Compound	Space group	Case	Method	Remark	Result	observed
monoclinic Zr2As3PS12	Pm	-	r2SCAN	-	ε(0) 10.6	-
monoclinic indium gallium selenide (In2GaSe3)	Cm	sheet, 2 layers	PBE+D3(BJ)	-	valence band maximum below the vacuum level 5.57 eV	-
Mg4SnSi3N8	R3m	-	PBE	-	elastic-constant Debye temperature TD 636.4 K	-
TaNbTe8	P422	(100) surface, 6.5 Å film	PBEsol	-	E_vac − EF 4.71 eV	-
InGaSb2	P3m1	(11-20) surface, 9.1 Å film	r²SCAN+rVV10	-	valence band maximum below the vacuum level 4.99 eV	-
trigonal Ti2ZrSSe5	P3m1	Se_i[0], 36-atom cell, from the pure elements	PBE+D3(BJ)	-	ΔEf 2.10 eV	-
WGeSi	Cmmm	-	r2SCAN	-	density of states within about 0.2 eV of the Fermi energy 0.123 states/eV per atom	-
AgInSn	Amm2	(010) surface, 5.2 Å film	PBE	doubtful: it includes the strain energy of another functional's geometry	E_surf 0.49 J/m²	-
monoclinic CaSc2Te2Se2	P2/m	-	PBEsol	doubtful	me* 0.36 m_0	-
rhombohedral SrCa2Ga3Ge3H3	R3	-	HSE06@PBE	-	computed E_gap 0.94 eV	-
tetragonal AlGaB2As4	P-42m	-	HSE06@PBE	-	computed E_gap 1.32 eV	-
beta-Zn2V2O7	C2/m	-	PBEsol	-	theoretical density 4.326 g cm⁻³; mean NN distance 1.770 Å; a-axis length 6.425 Å; b lattice parameter 8.508 Å; unit-cell parameter c 4.988 Å; conventional unit cell angle β 104.0 deg	-
rhombohedral InAlCTe	R3m	-	PBEsol	-	a-axis length 3.580 Å; unit-cell parameter c 21.80 Å; theoretical density 5.795 g cm⁻³; mean NN distance 2.296 Å; minimum interatomic distance 2.079 Å	-
NbVO5	Cm	(010) surface, 9.3 Å film	RPBE	-	computed lowest direct band-gap energy E_dir 1.784 eV	-
3C-SiC	F-43m	(110)-oriented surface, 9.3 Å film, hydrogen-capped	RPBE	-	electron affinity (EA) 2.84 eV	-
rhombohedral Ni-Au compound Ni3Au2	R-3m	(10-11)-oriented surface, 4.7 Å film	PBEsol	-	density of states within about 0.2 eV of the Fermi energy 1.643 states/eV per atom; electron spin polarization in an energy window around EF -72.56 %; largest on-site spin moment 0.799 μ_B	-
hexagonal LuSi2	-	(11-20)-oriented surface, 6.1 Å film	PBE	-	E_vac − EF 4.07 eV	-
rhombohedral cadmium tin arsenide (CdSnAs2)	R-3m	(11-20)-oriented surface, 4.0 Å film	optB88-vdW	-	valence band maximum below the vacuum level 5.30 eV	-
O3-type NaCrS2	-	-	PBEsol	-	largest on-site spin moment 2.703 μ_B	ordered moment 2.48 μB (for Cr, powder neutron diffraction)
Ti3CN2	I4/mmm	neutral Ti vacancy (next to 4 C and 2 N), 30-atom cell	optB88-vdW	-	density of states within about 0.4 eV of the Fermi energy 0.321 states/eV per atom	-
hexagonal titanium molybdenum telluride (TiMoTe4)	P-6m2	As_Te (next to 3 Ti), 1 in 16	LDA	doubtful: it includes the strain energy of another functional's geometry	substitutional energy 0.88 eV	-
orthorhombic tin zinc oxide (Sn3ZnO4)	Pmm2	-	HSE06@PBE	-	computed lowest direct band-gap energy E_dir 2.364 eV	-
C49 ZrSi2	-	(001)-oriented surface, 7.3 Å film	r2SCAN	-	E_vac − EF 4.34 eV	ZrSi2 (Cmcm): work function 4.1 eV
monoclinic Pd8GeSi7	Pm	-	PBEsol	-	density of states within about 0.4 eV of the Fermi energy 0.295 states/eV per atom	-